| Formula | System | Method | Remark | Result |
|---|---|---|---|---|
| amorphous In-Ga-Zn oxide (In:Ga:Zn = 1:1:2) | O atom (bonded to 1 In, 1 Ga and 2 Zn; 3.99 Å from the defect) at an O vacancy holding one H (charge +1; as H on metal; the missing O was bonded to 1 Ga and 2 Zn; nearest metals Zn at 1.7 Å, Zn at 1.8 Å, Ga at 2.6 Å, Zn at 3.1 Å and Ga at 3.2 Å) | r2SCAN meta-GGA | such values missed their lab check; a learned potential made the glass | quadrupole coupling C_Q of ¹⁷O 2.65 MHz; field-gradient asymmetry η 0.75 |
| amorphous indium gallium zinc oxide with an atomic ratio of In:Ga:Zn = 1:3:2 | O atom (bonded to 2 Ga and 2 Zn; 2.67 Å from the defect) at an O vacancy holding one H (charge +1; as H on metal; the missing O was bonded to 3 Ga and 1 Zn; nearest metals Ga at 1.8 Å, Ga at 2.2 Å, Ga at 2.3 Å, Zn at 2.3 Å and Ga at 2.9 Å) | LAK on r2SCAN geometries | such values missed their lab check; a learned potential made the glass | quadrupole coupling C_Q of ¹⁷O 2.69 MHz |
| amorphous indium gallium zinc oxide with an atomic ratio of In:Ga:Zn = 3:1:2 | O atom (bonded to 1 In, 1 Ga and 2 Zn; 3.91 Å from the defect) at an O vacancy holding two H (charge 0; as two H on metals; the missing O was bonded to 4 In; nearest metals In at 1.9 Å, In at 2.2 Å, In at 2.4 Å, In at 2.4 Å and Ga at 3.4 Å) | LAK on r2SCAN geometries | such values missed their lab check; a learned potential made the glass | quadrupole coupling C_Q of ¹⁷O -2.38 MHz |
| InGaZnO4 (amorphous) | O atom (bonded to 3 In; 3.28 Å from the defect) at an O vacancy holding one H (charge -1; as H on metal; the missing O was bonded to 1 In, 1 Ga and 1 Zn; nearest metals In at 1.6 Å, Ga at 1.7 Å, Zn at 2.5 Å, Zn at 2.7 Å and Ga at 3.7 Å) | r2SCAN meta-GGA | such values missed their lab check; a learned potential made the glass; metals trap two of the electrons, and in HSE06 such forms are almost never as stable as charge +1 | quadrupole coupling C_Q of ¹⁷O 5.53 MHz; field-gradient asymmetry η 0.41 |
| amorphous indium gallium zinc oxide with an atomic ratio of In:Ga:Zn = 1:2:1 | O atom (bonded to 3 Ga and 1 Zn; 3.54 Å from the defect) at interstitial H (charge -1; as H on metal; nearest metals Ga at 1.7 Å, Zn at 1.7 Å, Ga at 2.5 Å, Zn at 2.7 Å and Ga at 3.0 Å) | r2SCAN meta-GGA | such values missed their lab check; a learned potential made the glass; usually not the lowest form at this charge; includes a lasting rearrangement of the glass | quadrupole coupling C_Q of ¹⁷O 2.71 MHz; field-gradient asymmetry η 0.32 |
| Ga2O3 (amorphous) | O atom (bonded to 3 Ga; 2.74 Å from the defect) at interstitial H (charge -1; as H on metal; nearest metals Ga at 1.6 Å, Ga at 1.9 Å, Ga at 2.8 Å, Ga at 2.9 Å and Ga at 2.9 Å) | LAK on r2SCAN geometries | such values missed their lab check; a learned potential made the glass; usually not the lowest form at this charge | quadrupole coupling C_Q of ¹⁷O 4.63 MHz |
| amorphous indium gallium zinc oxide with an atomic ratio of In:Ga:Zn = 1:1:4 | O atom (bonded to 1 In and 3 Zn; 3.87 Å from the defect) at interstitial H (charge +1; as a hydroxyl; nearest metals Ga at 2.4 Å, Zn at 2.6 Å, In at 2.6 Å, Ga at 3.1 Å and Ga at 3.5 Å) | LAK on r2SCAN geometries | such values missed their lab check; a learned potential made the glass; the sign means little, as η is near 1 | quadrupole coupling C_Q of ¹⁷O -2.27 MHz |
| amorphous In-Ga-Zn oxide (In:Ga:Zn = 2:1:1) | O atom (bonded to 1 In, 1 Ga and 2 Zn; 3.74 Å from the defect) at interstitial H (charge +1; as a hydroxyl; nearest metals Ga at 2.5 Å, In at 2.7 Å, In at 3.0 Å, In at 3.3 Å and Zn at 3.5 Å) | r2SCAN meta-GGA | such values missed their lab check; a learned potential made the glass | quadrupole coupling C_Q of ¹⁷O -2.30 MHz; field-gradient asymmetry η 0.37 |
| amorphous In-Ga-Zn oxide (In:Ga:Zn = 2:1:2) | O atom (bonded to 3 In; 1.64 Å from the defect) at interstitial H (charge +1; as a hydroxyl; nearest metals In at 2.6 Å, Zn at 2.7 Å, In at 2.7 Å, In at 2.7 Å and In at 2.8 Å) | LAK on r2SCAN geometries | such values missed their lab check; a learned potential made the glass; the sign means little, as η is near 1 | quadrupole coupling C_Q of ¹⁷O 4.05 MHz |
| amorphous GaZnO_x (Ga/Zn = 1/1) | O atom (bonded to 1 Ga and 3 Zn at 1.90 to 2.24 Å), sample 2, generated by quenching, no defect introduced | LAK on r2SCAN geometries | such values missed their lab check; a learned potential made the glass | quadrupole coupling C_Q of ¹⁷O 3.19 MHz |
| amorphous indium gallium zinc oxide with an atomic ratio of In:Ga:Zn = 4:1:1 | O atom (bonded to 2 In and 1 Ga; 2.47 Å from the defect) at an O vacancy holding one H (charge +1; as H on metal; the missing O was bonded to 3 In and 1 Ga; nearest metals In at 2.2 Å, In at 2.2 Å, In at 2.3 Å, Ga at 2.4 Å and In at 3.1 Å) | HSE06 on r2SCAN geometries | such values missed their lab check; a learned potential made the glass | quadrupole coupling C_Q of ¹⁷O 5.90 MHz |
| amorphous indium gallium zinc oxide with an atomic ratio of In:Ga:Zn = 5:1:6 | O atom (bonded to 1 In and 2 Zn; to 2 In and 2 Zn without the defect; 3.41 Å from the defect) at interstitial H (charge -1; as H on metal; nearest metals Zn at 1.6 Å, Zn at 1.7 Å, In at 2.7 Å, In at 3.4 Å and Ga at 3.6 Å) | r2SCAN meta-GGA | such values missed their lab check; a learned potential made the glass; usually not the lowest form at this charge; includes a lasting rearrangement of the glass | quadrupole coupling C_Q of ¹⁷O 3.75 MHz; field-gradient asymmetry η 0.68 |